## Mo at the (11-24)[1-100] symmetric tilt grain boundary of hcp Ru, substituting for Ru 2.6 Å from the boundary plane, one solute atom per 0.65 nm²
r²SCAN results
remark: this method missed its lab check
segregation energy relative to a substitutional site in bulk Ru (negative = favorable segregation): -0.03 eV